According to r2SCAN-L, a two-dimensional crystal of rhombohedral Hf2TaS3Se3 (R3) (1 layer) has a density of states N(E) averaged over approximately EF ± 0.2 eV of 0.457 states/eV per atom.
According to HSEsol, cubic DyAl(110) (Pm-3m) (5.0 Å film) (remark: doubtful: the cells may be in different spin or electronic states, so their differences needn't come from the stated change) has a density of states N(E) averaged over approximately EF ± 0.2 eV of 0.406 states/eV per atom, a spin polarization near EF of 10.70 % and a largest single-site spin moment (m_max) of 5.108 μ_B.
According to r2SCAN+SOC, tetragonal Hf3MoRu2(110) (P4/mmm) (11.4 Å film) has a density of states N(E) averaged over approximately EF ± 0.2 eV of 0.904 states/eV per atom.
According to r2SCAN+rVV10, the (100) surface of Ti2Co3Al (Cmmm) (4.1 Å film) (remark: doubtful) has a density of states N(E) averaged over approximately EF ± 0.2 eV of 0.804 states/eV per atom, a spin polarization near EF of -17.09 % and a largest single-site spin moment (m_max) of 1.219 μ_B.
At the LDA level, hexagonal Zr2Se(11-20) (P63/mmc) (6.9 Å film) shows a density of states N(E) averaged over approximately EF ± 0.2 eV of 1.015 states/eV per atom.
According to optPBE-vdW, D019 Fe3Ge(10-11) (12.0 Å film) has a density of states N(E) averaged over approximately EF ± 0.2 eV of 0.837 states/eV per atom, a spin polarization near EF of -23.90 % and a largest single-site spin moment (m_max) of 2.401 μ_B.
At the HSE06 level, tetragonal Mg2PdBi (P4/mmm) shows a density of states N(E) averaged over approximately EF ± 0.2 eV of 0.333 states/eV per atom.
At the vdW-DF level, the (11-20) surface of Ti4SiC2Sb (P-6m2) (7.8 Å film) shows a density of states N(E) averaged over approximately EF ± 0.2 eV of 0.520 states/eV per atom.